First-principles data

| compound | symmetry | case | method | remark | result |
|---|---|---|---|---|---|
| single rhodium atom on the (0001) face of zirconium | - | - | transition-state theory on PBEsol | the same calculation in r2SCAN+rVV10 missed its lab check on barriers; the adatom is metastable, as it's lower once it enters or rearranges the surface | jump rate per path along the easiest diffusion direction at 25 °C 210000 s⁻¹; jump rate per path along the easiest diffusion direction at 100 °C 5.7e+06 s⁻¹; jump rate per path along the easiest diffusion direction at 250 °C 2.5e+08 s⁻¹; jump rate per path along the easiest diffusion direction at 400 °C 2e+09 s⁻¹ |
| w-AlN with 6.25% O on the anion sublattice and 2.08% compensating vacancies on the cation sublattice | - | (0001) film at -1% biaxial strain, Al47N45O3 cell, lowest unconstrained path found for polarization reversal in 48 formula units | DFT (LDA) | not checked against measurements | barrier height for polarization switching 89.5 meV per formula unit |
| Bi diffusion along the coincidence interface of Cu(111) with bcc Ta(110) | - | 14:10 coincidence cell, rotation angle 10.2°, Ta strained by 3.1% and -2.7% | DFT-PBEsol | the same calculation in r2SCAN missed its lab check; an idealized interface | Q = E_f + E_m along [-101] (E_f = 0 if no defect must form) 1.58 eV; Q = E_f + E_m along [1-21] (E_f = 0 if no defect must form) 1.58 eV; minimum activation energy over directions, referenced to bulk diffusion 0.02 eV; E_a,gb(min) − E_a,bulk + ΔE_seg -0.57 eV |
| baddeleyite-type hafnium oxide | - | silver interstitial, charge +2, spin 1/2, about Ci symmetry, nucleus: Hf with 7 O at 2.04 to 2.22 Å, 2.99 Å from the atom with the most spin, mean of 2 alike | DD-PBE0 on HSE06 geometries | - | net unpaired spin inside the atomic Voronoi polyhedron -0.006 electrons |
| clean Rh(111) | - | N atom (in C4H10NSi; bonded to 2 C and Si) of reacted SiH3(NEt2) (split into C4H10NSi (on Rh) and 3 × H (on Rh)), adsorbed at a surface density of 1.01 × 10¹⁴ per cm² | RPBE ΔSCF on r2SCAN+rVV10 geometries | not checked against measurements; other products may be lower | core-level N 1s binding-energy shift (relative to N bonded to 2 C and Si in gaseous SiH3(NEt2), after adding the adsorbate-free surface's work function) -0.84 eV |
| a-InGaZnO (In:Ga:Zn = 1:4:1) | - | O atom (bonded to 2 Ga at 1.82 to 1.85 Å), non-defective cell, melt-quench realization 6 | r2SCAN with semicore states | such values missed their lab check; a learned potential made the glass; the sign means little, as η is near 1 | ¹⁷O NMR quadrupolar coupling parameter C_Q -4.83 MHz |
| α-cristobalite SiO2(101) surface with 4.9 single silanol groups/nm² | - | reaction O-H* + Ti(NEtMe)4 → O-Ti(NEtMe)3* + HNEtMe (first ligand exchange), 1.63 nm² surface cell | r2SCAN+rVV10 | - | Ti–O interatomic distance for the new bond in the product structure 1.87 angstrom |
| ruthenium | P63/mmc, no. 194 | decohesion at a (0001) layer of copper atoms substituting for ruthenium, copper sheet concentration 5.26/nm², equivalent to 1 in every 3 primitive planar cells, neutral supercell, split at an interlayer distance of 2.13 Å | r2SCAN+rVV10 on r2SCAN geometries | the same calculation in r2SCAN missed its lab check | segregation energy per Cu atom from the bulk to the relaxed fracture surface (negative for an embrittler) -0.91 eV; relative change in relaxed W_sep vs. the pure crystal -11.8 % |
| N at the fcc Au Σ5 (310)[001] symmetric tilt GB | - | 1 solute atom per 0.54 nm² | DFT-PBEsol | only its sign in r2SCAN was checked against measurements | Rice-Wang ΔW_sep per solute, most favorable free-surface site on either side of the fracture (< 0 embrittling) -0.83 eV |
| amorphous Ta2O5 with 4.7 OH per nm² | - | surface O atom (bonded to Ta, and to Ti of the adsorbate; 1.0 Å below the adsorbate-free surface's top heavy atom) beside the adsorbed product of the step O-H* + O-Ti(NMe2)3* → (O)2Ti(NMe2)2* + HNMe2 (earlier: Ti(NMe2)4 binds at O-H and loses NMe2 as HNMe2), coverage 0.79 per nm² | r2SCAN on r2SCAN+rVV10 geometries | one small patch, and a learned potential made the glass; the surface is metastable, as it has a lower form; the product may have lower forms | O Bader charge (ground state) -1.12 e; Bader charge on core-ionised O, counting the hole's positive charge -0.71 e |
| gaseous TiCl2(OH)2 | - | name: dichlorodihydroxotitanium | G0W0@ωB97X-D3(BJ)//ωB97X-D3(BJ) | not checked against measurements | vertical ionization energy from occupied level 7 (counted from the HOMO, degenerate levels as one) 13.2 eV; vertical ionization energy from occupied level 8 (counted from the HOMO, degenerate levels as one) 13.5 eV; vertical ionization energy from occupied level 9 (counted from the HOMO, degenerate levels as one) 13.8 eV; vertical ionization energy from occupied level 10 (counted from the HOMO, degenerate levels as one) 17.8 eV; vertical ionization energy from occupied level 11 (counted from the HOMO, degenerate levels as one) 24.2 eV; vertical ionization energy from occupied level 12 (counted from the HOMO, degenerate levels as one) 31.2 eV |
| amorphous Ga-Zn-O with Ga:Zn = 5:1 | - | Zn atom (with a share of the trapped electrons; neighbours O at 2.00, 2.08 and 2.18 Å; nearest metal Ga at 2.51 Å; 2.6 Å from the defect) at interstitial H (charge -1; as a hydroxyl; nearest metals Ga at 2.4 Å, Ga at 2.6 Å, Zn at 2.6 Å, Ga at 2.7 Å and Zn at 2.9 Å) | LAK on r2SCAN geometries | such values missed their lab check; a learned potential made the glass; metals trap two of the electrons; includes a lasting rearrangement of the glass | ⁶⁷Zn quadrupole coupling C_Q (eQV_zz/h) -23.4 MHz; η_Q 0.76 |